formula	space group	system	functional	result
Y(SeO$_{3}$)Cl	Pnma	-	r²SCAN	mean net atomic charge of Y from Bader analysis 2.30 e; mean net atomic charge of Se from Bader analysis 2.14 e; mean net atomic charge of Cl from Bader analysis -0.78 e; mean net atomic charge of O from Bader analysis -1.22 e
Cs$_{3}$RhI$_{6}$	C2/m	-	r2SCAN+rVV10	mean Bader atomic volume of cesium 41.0 Å³; mean Bader atomic volume of rhodium 16.4 Å³; mean Bader atomic volume of iodine 50.0 Å³
KPbAsF6	P3	-	r2SCAN+rVV10	electron density-of-states effective mass 2.0 m_0; effective conduction band density of states (300 K) 7.3e+19 cm^-3; energy separation to the next conduction band 0.42 eV; effective mass of a hole (m*$_{h}$) 4.1 m_0; m$_{dh}$* 3.8 m_0; effective density of states in the valence band at 300 K 1.9e+20 cm^-3
YRhCu2	I4/mmm	-	r²SCAN	imaginary part of the dielectric constant due to interband transitions at 0.5 eV 19; imaginary part of the dielectric constant due to interband transitions at 0.75 eV 20; imaginary part of the dielectric constant due to interband transitions at 1 eV 18; imaginary part of the dielectric constant due to interband transitions at 1.25 eV 18; imaginary part of the dielectric constant due to interband transitions at 1.5 eV 19; imaginary part of the dielectric constant due to interband transitions at 2 eV 26
MgCo$_{6}$Ge$_{6}$	P6/mmm	-	r²SCAN	imaginary part of the dielectric constant due to interband transitions at 3 eV 12; imaginary part of the dielectric constant due to interband transitions at 5 eV 17
LaRh$_{2}$As$_{2}$	C2/m	-	r²SCAN	E$_{f}$ -1.0 eV/atom
Zr$_{4}$CoN$_{2}$	Cmcm	-	r²SCAN	log-log slope of magnetic moment versus volume 5.89; bulk modulus of elasticity 179 GPa
YIr$_{3}$Zn$_{2}$	P6/mmm	iridium-193 Mössbauer spectra	r²SCAN	iridium isomer shift referenced to metallic iridium 0.29 mm/s
Ca$_{3}$TeO$_{6}$	R$\bar{3}$	-	r²SCAN	conduction-band effective mass 0.57 m_0
Ho$_{2}$ZnS$_{4}$	Pnma	-	r2SCAN shifted to the HSE06 gap	RI (long-wavelength limit) 2.32; high-frequency dielectric constant ε$_{∞}$ 5.40; refractive index at 589 nm 2.44; Δn(λ → ∞) 0.013; birefringence at 589 nm 0.017; constringence 16
Zn$_{2}$SnSiN$_{4}$	I$\bar{4}$	-	r²SCAN	11 component of the elastic stiffness tensor in Voigt notation 254 GPa; 12 component of the elastic stiffness tensor in Voigt notation 136 GPa; 13 component of the elastic stiffness tensor in Voigt notation 147 GPa; 33 component of the elastic stiffness tensor in Voigt notation 257 GPa; 44 component of the elastic stiffness tensor in Voigt notation 132 GPa; 66 component of the elastic stiffness tensor in Voigt notation 124 GPa
Ba$_{4}$Pd$_{3}$Ag	Pmm2	-	r²SCAN	mean interband ε″ (800–2500 nm) 16